Simulation summary

When C2/c MgGeO$_3$(110) with a R$\bar{3}$ YI$_3$(0001) overlayer is calculated with r²SCAN+rVV10 with HSE06 band edges, the VBO (YI$_3$ relative to MgGeO$_3$) is 1.14 eV and the CBO (YI$_3$ relative to MgGeO$_3$) is -0.0650 eV.